DFT results

Task: estimate the RPBE against the same structure relaxed again result for HfZrN2 in R-3m (compare: structure).
Answer: energy in RPBE above the lower structure in its try's report 33 meV per atom